According to ωB97M-V//ωB97X-D3(BJ), the gas-phase dissociation AsHMe⁺ → AsH⁺ + CH3 (remark: not checked against measurements) has a dissociation energy at 0 K of 3.52 eV.
At the HSE06 level, the point defect $\mathrm{He_{i}}$ in AlN (aluminium nitride) (in the lowest form on its migration path) (remark: not checked against measurements) shows a relaxation volume (charge 0) of 3.1 Å³.
According to r2SCAN+rVV10, the reaction AsH3(g) → AsH2* + H* (dissociative adsorption; AsH2 goes to the Ga atom and H to the As atom) at two top atoms that surface each other across a trough (bare Ga and bare As) on clean (110) surface of GaAs (1.35 nm² cell) has a length of the new As-Ga bond in the product of 2.45 Å and a length of the new H-As bond in the product of 1.51 Å.
According to r2SCAN on HSE06 geometries, the ($\mathrm{V_{C}}$ + $\mathrm{O_{C}}$) complex in 4H-carborundum (No. 186) (4H polytype, charge -1, spin 1/2, on the hexagonal site of C and the quasi-cubic site of C, about Cs symmetry, nucleus: Si with 2 C at 2.19 to 2.20 Å and 3 Si at 2.30 to 2.42 Å, with the most spin) has a net spin on the atom (in its Voronoi cell) of 0.165 electrons.
According to r2SCAN, C bound to the Al vacancy in PtAl$_{2}$ (platinum dialuminide) (No. 225) (C next to 4 Al and 1 Pt, host Pt displaced off the lattice sites, including the vacancy's formation, C taken from CH4 with release of H2, removed Al referred to the pure element) (remark: not checked against measurements) has a solution energy (without zero-point energy) of 5.44 eV and a solution energy (with zero-point energy) of 4.86 eV.
According to transition-state theory on r2SCAN+rVV10, the reaction [C2H3O2]* + Ti(NMe2)4 → NMe2* + [C2H3O2]Ti(NMe2)3* (Ti(NMe2)4 = tetrakis(dimethylamido)titanium) at a full inhibitor layer of acetic acid (bound by AcOH → C2H3O2* + ½ H2; 7.6 per nm²) on clean (0001) surface of ruthenium (1.57 nm² cell, gas at 10 Pa) (remark: not checked against measurements; a surface atom is drawn up, over an unknown barrier; from a constrained structure, not a true saddle; with estimated vibrations) has a log10 of the prefactor of the reaction from the adsorbed state in s⁻¹ (250 °C) of 8.1 and a log10 of the rate constant of the reaction from the adsorbed state in s⁻¹ (250 °C) of -49.8.
According to r2SCAN+rVV10//rev-vdW-DF2, the reaction 39 NiSi(s) + Ni(iPr-amd)2(g) → 20 Ni2Si(s) + Si3N4(s) + 16 SiC(s) + 17 H2(g) (iPr-amd: N,N'-diisopropylacetamidinate) (remark: this method missed its lab check, putting depositions too far uphill) has an electronic reaction energy of -8.23 eV, a reaction free energy with each gas at 1 bar (200 °C) of -20.15 eV, a reaction free energy with each gas at 1 bar (300 °C) of -21.89 eV and a reaction free energy with each gas at 1 bar (400 °C) of -23.60 eV.
According to LAK, Sr$_{2}$N (distrontium nitride) (No. 166) (r2SCAN structure) (remark: without dispersion, so weakly bound layers or chains may lie too far apart) has a product ρλ of resistivity and mean free path (constant mean free path, along a) of 26.1 ×10⁻¹⁶ Ω m², a product ρλ of resistivity and mean free path (constant mean free path, along c) of 291 ×10⁻¹⁶ Ω m² and a product ρλ of resistivity and mean free path (constant mean free path, from the conductivity's mean over directions) of 37.4 ×10⁻¹⁶ Ω m².
According to ωB97M-V//ωB97X-D3(BJ), the loss of I⁻ from HfOI$_{2}$ on gas-phase electron attachment to leave neutral HfOI (remark: not checked against measurements) has a thermochemical threshold energy at 0 K of 0.65 eV.
At the RPBE//rev-vdW-DF2 level, AlHBr2 adsorbed on Al-terminated Al3Ti(110) (remark: the same calculation in rev-vdW-DF2 missed its lab check) shows an adsorption energy (negative if bound) of -1.39 eV and a formation energy (against Al(s), HBr(g) and H2(g)) of -3.02 eV.
At the transition-state theory on rev-vdW-DF2//r2SCAN+rVV10 level, the reaction [C4H9S]* + ZrCl4 → Cl* + [C4H9S]ZrCl3* at a full inhibitor layer of butanethiol (bound by BuSH → C4H9S* + ½ H2; 5.6 per nm²), less one molecule per cell, on clean TiN(100) surface (1.78 nm² cell, gas at 10 Pa) (remark: not checked against measurements; from a constrained structure, not a true saddle; the reference layer relaxed to a lower form; with estimated vibrations) shows a log10 of the reaction probability per collision (250 °C) of -14.8.
According to rev-vdW-DF2, the band of the O-H stretch of OH bonded to Hf (one mode per cell) at the reacting site after the step Hf-O-H* + ZrCl4 → Hf-O-ZrCl3* + HCl (earlier: HfCl4 binds at O-H and loses Cl as HCl, then H2O replaces the grafted group's Cl with OH, releasing HCl (three times)) on OH-terminated α-cristobalite SiO$_{2}$(101) with 4.9 single Si-OH groups per nm² (1.6 nm² cell) (remark: not checked against measurements; the product may have lower forms) has an infrared intensity (per cell, field normal to the surface) of 31 km/mol.
According to rev-vdW-DF2, one Y atom on a substrate-free 1H-NbS$_{2}$ single layer with an isolated S vacancy in the upper atomic plane of S (where it lands from below) (remark: the same calculation in r2SCAN+rVV10 missed its lab check) has a height above the sheet's mid-plane of -2.88 Å.
According to ωB97M-V//ωB97X-D3(BJ), the gas-phase dissociative electron attachment e⁻ + MoCl2(NCMe)2 → MoCl2(NCMe)⁻ + MeCN (NCMe: acetonitrile) (remark: not checked against measurements; a ground state's spin is unsure) has a thermochemical threshold energy at 0 K of -1.01 eV.
According to PBE0-D3(BJ), the gas-phase reaction CuCl(OH2) → CuCl + H2O has a Cu-O distance to the leaving ligand in the reactant of 1.928 Å, a total Wiberg-Mayer bond order to the leaving ligand of 0.23, a relaxed force constant of the bond that breaks of 133 N/m, a Bader charge on the leaving ligand in the reactant of 0.08 e and an electronic dissociation energy to unrelaxed fragments of 120 kJ/mol.
At the HSE06-D3(BJ)//r2SCAN+rVV10 level, the reaction Si-H* + SiMe3(OMe) → Si-SiMe3* + MeOH (ligand exchange on a hydrogen-ended surface) on Si(100)-(2×1), with one H on each dimer atom (1.18 nm² cell) (remark: not checked against measurements) shows an activation barrier (from the adsorbed state) of 1.85 eV, a transition-state energy (relative to the separated reactants) of 1.40 eV, a reverse barrier (from the adsorbed products) of 1.28 eV and an overall barrier (largest rise from any state to a later one, desorption included) of 1.85 eV.
At the PBE0-D3(BJ) level, the gas-phase reaction TaF4(NiPr2) → TaF4 + NiPr2 shows a Ta-N distance to the leaving ligand in the reactant of 1.914 Å, a total Wiberg-Mayer bond order to the leaving ligand of 1.18, a relaxed force constant of the bond that breaks of 438 N/m, a Bader charge on the leaving ligand in the reactant of -0.34 e and an electronic dissociation energy to unrelaxed fragments of 447 kJ/mol.
At the r2SCAN+rVV10 level, the etch step (*N)2(*NH)Hf(NH2) + HF(g) + H2O(g) → (*N)2(*NH)HfF + H2O(g) + NH3(g) (HF replacing NH2, with H2O as the proton's relay; Hf in place of the reacting Si atom; the site also has a dative bond to *NH) on β-Si$_{3}$N$_{4}$(0001) with 6.0 × 10¹⁴ NH$_{2}$/cm² and 6.0 × 10¹⁴ NH/cm² (1.50 nm² cell) (remark: the saddle covers only a later part of the step; the saddle may be that of another motion; so low a frequency is only rough) shows a lower bound on the transition state's imaginary frequency of 71 cm-1.
At the r2SCAN level, a Ga atom (bonded to 4 O; 3.86 Å from the defect) at an O vacancy (charge +2; the missing O was bonded to 4 In; nearest metals In at 2.4 Å, Ga at 2.4 Å, In at 2.6 Å, In at 2.7 Å and In at 2.7 Å) in In-Ga-Zn oxide (amorphous, 3:1:1 metal atomic ratio) (remark: such values missed their lab check; a learned potential made the glass; the structure isn't a minimum in HSE06) shows a quadrupole coupling C_Q of ⁷¹Ga of 17.4 MHz and a field-gradient asymmetry η of 0.88.
According to a mean-field microkinetic model on RPBE//rev-vdW-DF2 (worse than guessing on published processes), an AB-type thermal ALD process (A = RhF$_{6}$, B = Si$_{2}$H$_{6}$) for RhSi on Si-terminated RhSi(011) in the MnP structure (lattice constants b < a < c) (doses: 10 Pa for 2 s then 100 Pa for 10 s, with 5 s purges) (remark: this model missed its lab check; some by-products' volatility is assumed; saturation is unsure, as dense layers rebuild the surface; a dose's limit may be the assumed depth at some temperatures) has a lowest temperature of the ALD window (scanned from 50 to 400 °C) of 125 °C.
According to ωB97X-D3(BJ), the exit-channel complex of the gas-phase PtCl2(CO)2 + H → PtCl(CO)2 + HCl abstraction (2S+1 = 2) has a Pt-Cl distance (bond that the reaction breaks) of 3.35 Å, a Pt-Cl Mayer bond order (bond that the reaction breaks) of 0.11, a H-Cl distance (bond that the reaction forms) of 1.29 Å and a H-Cl Mayer bond order (bond that the reaction forms) of 0.92.
At the HSE06 level, the point defect $\mathrm{W_{Hf}}$ in ferroelectric orthorhombic hafnium(IV) oxide shows a distance from the W atom to its nearest neighbour, O (charge +2) of 1.82 Å, a displacement of the W atom from the lattice site (charge +2) of 0.03 Å, a distance from the W atom to its nearest neighbour, O (charge +1) of 1.93 Å, a displacement of the W atom from the lattice site (charge +1) of 0.04 Å, a distance from the W atom to its nearest neighbour, O (charge 0) of 2.04 Å and a displacement of the W atom from the lattice site (charge 0) of 0.05 Å.
At the RPBE//rev-vdW-DF2 level, the reaction HiPr-amd* → iPr-amd* + H* on Co(0001) (HiPr-amd: N,N'-diisopropylacetamidine, iPr-amd: N,N'-diisopropylacetamidinate) (remark: the reactant is unbound in this method, so this means little) shows an activation barrier from the adsorbed reactant of 0.65 eV.
According to ωB97M-V//ωB97X-D3(BJ), gaseous Fe(C4H6) (name: (butadiene)iron) has a ground-state spin multiplicity of 5.
According to ωB97X-D3(BJ), gaseous TiCl2Br⁻ (triplet, anion of: bromodichlorotitanium) has a shortest Ti-Cl distance (center to ligand) of 2.327 Å, a longest Ti-Cl distance (center to ligand) of 2.340 Å, a Ti-Br distance of 2.506 Å, a smallest Br-Ti-Cl angle of 113 degrees, a largest Br-Ti-Cl angle of 123 degrees and a Cl-Ti-Cl angle of 125 degrees.
At the RPBE on rescaled r2SCAN geometries level, cleavage through a sheet of Be on Cu sites in the (111) plane of Cu (Fm-3m) (4.52 Be per nm² or 1 per 4 primitive cells of the plane, neutral cell, cut between atomic planes 2.06 Å apart) (remark: not checked against measurements) shows a relaxed work of separation (both faces together) of 2.35 J/m².
At the PBEsol level, a 2-atom Ta cluster on bare θ-TaN(0001), ending in Ta (lowest flat-lying form) shows a shortest Ta-Ta distance within the cluster of 2.42 Å, a shortest distance to a surface Ta atom of 2.54 Å, a net Bader charge on the cluster of -0.33 e, a net Hirshfeld spin moment on the cluster of 0.0 μB and an adhesion energy against the free cluster frozen in this shape (positive if bound) of 11.00 eV.
At the r2SCAN level, Pt on Ge's site in diamond-cubic Ge (Fd-3m) shows a Bader charge of the Pt atom (defect charge 0) of -0.80 e and a Bader charge of the Pt atom (defect charge -1) of -0.89 e.
At the r2SCAN with semicore states level, a Zn atom (bonded to 4 O at 1.94 to 2.00 Å) (the higher in coupling of 2 such) in amorphous In-Ga-Zn oxide (In:Ga:Zn = 3:1:2) (defect-free, quenched sample 2) (remark: such values missed their lab check; a learned potential made the glass) shows a quadrupole coupling C_Q of ⁶⁷Zn of 31.4 MHz.
According to LDA, wurtzite-structure Al$_{0.75}$Sc$_{0.25}$N with 6.25% cation-site occupancy by zirconium and 2.08% charge-compensating metal-site vacancies (stress-free, one quasi-random Al32Sc12Zr3N48 cell, single domain) (remark: the same calculation in r2SCAN+rVV10 missed its lab check) has a piezoelectric constant d33 of 28.0 pm/V, a piezoelectric constant d31 of -9.8 pm/V, a piezoelectric constant d15 of -2.3 pm/V and a piezoelectric constant d33,f of a clamped film (along c) of 14.96 pm/V.
At the PBE0-D3(BJ) level, the gas-phase reaction ZnMe(NHtBu) → ZnMe(NH2) + Me2C=CH2 (remark: not checked against measurements) shows a reaction enthalpy at 298 K of 66.6 kJ/mol and a reaction entropy at 298 K and 1 bar of 175 J/(mol K).
At the transition-state theory on r2SCAN+rVV10 (no better than guessing on published processes) level, the initial uptake of HfCl4 after the inhibitor aniline (100 Pa; a full layer wherever it stays) on disordered RuO2 layer on Ru(0001), with 3.8 OH per nm² (a model of ruthenium's native oxide) versus amorphous SiO2 with 4.1 OH per nm² (precursor at 10 Pa) (remark: this method missed its lab check on sticking probabilities; first steps on ideal surfaces, not a film's selectivity; one patch of a glass that a learned potential made; the limits are for a further step that takes 1 s or no time; the slab has a lower form; this approach missed its lab check on selectivity; uptake on oxidised Ru is rough) shows a lower limit of log10 of the uptake rate on oxidised Ru over that on SiO2 (250 °C) of -12.1, a lower limit of log10 of the uptake rate on oxidised Ru over that on SiO2 (350 °C) of -13.0, a upper limit of log10 of the uptake rate on oxidised Ru over that on SiO2 (250 °C) of -9.7 and a upper limit of log10 of the uptake rate on oxidised Ru over that on SiO2 (350 °C) of -9.0.